SiO2 on Si(110), Si atom (bonded to 4 Si at 2.34 to 2.36 Å; 3.8 Å from the defect's centre; 6.5 Å into the Si from the other interface) at a Si vacancy (charge -1; spin moment 1 μB; 8.6 Å into the Si from the interface) in a stack / PBEsol ΔSCF on HSE06 geometries (remark: atoms' shifts narrowly missed their lab check; one small model of the interface; the frozen core made Si's shifts 12% too large in test molecules) / Si 2p binding-energy shift excluding final-state screening, vs. the same atom with no defect -0.35 eV / final-state relaxation contribution to the Si 2p BE shift vs. the same atom with no defect -0.04 eV